DFT results

harmonic transition-state theory on r2SCAN+rVV10//rev-vdW-DF2 gives the reaction Mo(CO)3* → Mo(CO)2* + CO* on Mo(111) (remark: the same calculation in rev-vdW-DF2 missed its lab check on barriers) a log10 of the forward rate constant in s⁻¹ at 200 °C of 11.6, a log10 of the forward rate constant in s⁻¹ at 300 °C of 11.5, a log10 of the forward rate constant in s⁻¹ at 400 °C of 11.4 and a log10 kb (s⁻¹ per site, unit coverages) at 300 °C of 11.6.